Computed values

[GGA-PBE] Sr₂ZrSnO₆ (strontium zirconium tin oxide) [C2/m, #12]: E_form = -2.77 eV per atom
[PBE+U] La₃Fe₅SiO₁₄ [P3, #143]: E_form = -2.65 eV per atom
[BLYP] Pb3SrNb2O9 [P-3m1] (remark: doubtful: it includes the strain energy of another functional's geometry): E_form = -2.24 eV per atom
[vdW-DF-cx] Co₃PO₄F₃ [R3, #146]: E_form = -1.44 eV per atom
[GGA-PBEsol] Mg3ZnO4 [R-3m]: E_form = -2.46 eV per atom
[GGA-PBE] ordered Hf₀.₅Zr₀.₅Si [Pmc2₁, #26]: E_form = -0.88 eV per atom
[LDA] TaHfC₂ (tantalum hafnium carbide) [P3̄m1, #164]: E_form = -0.40 eV per atom
[r²SCAN] AlB₄N₃P₂ [Cm, #8] (remark: doubtful: it includes the strain energy of another functional's geometry): E_form = -0.58 eV per atom
[GGA-PBE] ZrSnS₄ (zirconium tin sulfide) [P4̄m2, #115]: E_form = -0.75 eV per atom
[LDA] WMo [Cmme]: E_form = 0.00 eV per atom
[SevenNet-0 (machine-learned potential)] LaAuO₂ (lanthanum gold oxide) [P6̄m2, #187] (remark: doubtful: it relaxed to a cell whose proportions differ from the given one's by over 8%): E_form = -1.78 eV per atom
[MS2] Ge₂Ga₂Se₅ [P3̄m1, #164] (remark: doubtful: it includes the strain energy of another functional's geometry): E_form = -0.33 eV per atom